- Fr3FeCl5 (I4/mcm, tetragonal): r2SCAN+U+rVV10 energy of formation -1.92 eV per atom
- skutterudite LaRu4Sb12: r²SCAN energy of formation -0.41 eV per atom
- Ni11In5 (P2/m): r²SCAN energy of formation -0.04 eV per atom
- Sc2Pt3Al9 (C2/c, monoclinic): r²SCAN energy of formation -0.87 eV per atom
- HfAg4Zn5 (P4/mmm, tetragonal): r²SCAN energy of formation -0.07 eV per atom
- LaMgSi (P4/nmm, tetragonal): r²SCAN energy of formation -0.58 eV per atom
- LaZnGa2 (Cmcm, orthorhombic): r²SCAN energy of formation -0.54 eV per atom
- Y5Ir4Cu (P4/mmm): r²SCAN energy of formation -0.75 eV per atom
- PtAlRhO6 (P-31c, trigonal): r²SCAN energy of formation -1.37 eV per atom
- Cm2SnS5 (Pbam, orthorhombic): r²SCAN energy of formation -1.61 eV per atom
- CuPuZrS4 (Imma, orthorhombic): r²SCAN energy of formation -1.56 eV per atom
- Tl3In2Br6 (C2/m): r2SCAN+rVV10 energy of formation -0.86 eV per atom
- LiB6O9F (Pna21): r²SCAN energy of formation -2.62 eV per atom
- Zr2TiN3 (I4/mmm): r²SCAN energy of formation -1.89 eV per atom
- Rb3KAu6S5 (P31m, trigonal): r2SCAN+rVV10 energy of formation -0.69 eV per atom
- KH2SI (Pmma): r2SCAN+rVV10 energy of formation -0.75 eV per atom
- CrCoP2 (Pmn21, orthorhombic): r²SCAN energy of formation -0.50 eV per atom
- Cs2FeAlSe4 (C2, monoclinic): r2SCAN+rVV10 energy of formation -1.14 eV per atom
- HfTa4Ir5 (P4/mmm, tetragonal): r²SCAN energy of formation -0.68 eV per atom
- La4Sb2N2Se (C2/m, monoclinic): r2SCAN+rVV10 energy of formation -1.63 eV per atom
- Cu5Zn2 (C2/c): r²SCAN energy of formation -0.07 eV per atom
- NaSn4(PO4)3 (R3c, rhombohedral): r²SCAN energy of formation -2.07 eV per atom
- Ni3Au2Ga2 (R-3m, rhombohedral): r²SCAN energy of formation -0.18 eV per atom
- La2Rh3PdIn2 (P3m1, trigonal): r²SCAN energy of formation -0.71 eV per atom
- Pd3CuTe (P21/m, monoclinic): r²SCAN energy of formation -0.18 eV per atom
- PbInCl3 (R-3): r2SCAN+rVV10 energy of formation -1.22 eV per atom
- LaNi2GaSi (P4/nmm, tetragonal): r²SCAN energy of formation -0.69 eV per atom
- NiPd8Ag2 (C2/m, monoclinic): r²SCAN energy of formation -0.01 eV per atom
- Mg5ZnIn8 (I-4): r²SCAN energy of formation -0.03 eV per atom
- MgInSn2Se5 (Cmc21, orthorhombic): r2SCAN+rVV10 energy of formation -0.65 eV per atom
- In(NH3)(NH2)F2 (P21/c, monoclinic): r2SCAN+rVV10 energy of formation -1.11 eV per atom
- C10H15N5O2 (P-1, triclinic): r2SCAN+rVV10 energy of formation -0.16 eV per atom